Calculated properties

1. Hf3Si2 [P4/mbm], substitutional Ir on the Si site, 1-in-12 replacement: HISS mean density of states in a window of roughly ±0.4 eV centred on EF 0.480 states/eV per atom
2. Y3PdAg2 [P-3m1], Pt substituting for Pd, 1 in 6: r2SCAN+SOC mean density of states in a window of roughly ±0.4 eV centred on EF 0.637 states/eV per atom
3. MnFeGa12 [Amm2], substitutional Si on the Ga site (next to 1 Fe and 10 Ga), 1-in-24 replacement: r²SCAN (remark: doubtful: the cells may differ in a second way, such as a distortion that only some of them made, so their differences needn't come from the stated change) mean density of states in a window of roughly ±0.4 eV centred on EF 0.326 states/eV per atom
4. Zr8C5N3 [R-3m]: GGA-PBEsol mean density of states in a window of roughly ±0.4 eV centred on EF 0.242 states/eV per atom, G_VRH 181.2 GPa, Hill-averaged Young's modulus 437.6 GPa, elastic modulus C11 486.3 GPa, elastic modulus C12 125.5 GPa, elastic modulus C13 137.9 GPa